DFT results

Crystal & Case & Functional & Remark & Result \\
\hline
SiF adlayer on the Si-terminated HfSi(210) surface (b < c < a) & 1.07 nm² cell & RPBE//rev-vdW-DF2 & not checked against measurements; at best metastable in rev-vdW-DF2 & mean formation energy per adsorbate at 0.9 per nm², referenced to HF(g), SiH4(g) and H2(g) -0.67 eV \\
otherwise H-covered Si0.75Ge0.25(001)-2×1, strained to the lattice of Si (−1.0%) & reaction SiHCl3(g) → SiHCl2* + Cl* (dissociative adsorption; SiHCl2 goes to the Ge atom and Cl to the Si atom) at the two atoms of one dimer (bare Si and bare Ge), 2.36 nm² cell & transition-state theory on r2SCAN+rVV10 & this method missed its lab check on barriers; one random arrangement of the alloy & log10 of the number of barrier crossings per second per free site from the gas at 1 Torr, 400 °C 1.5; log10 of the number of barrier crossings per second per free site from the gas at 1 Torr, 600 °C 1.5; log10 of the number of barrier crossings per second per free site from the gas at 1 Torr, 800 °C 1.5; log10 of the number of barrier crossings per second per free site from the gas at 1 Torr, 1000 °C 1.5; log10(k/s⁻¹) from the adsorbed state at 400 °C 9.9; log10(k/s⁻¹) from the adsorbed state at 600 °C 10.3 \\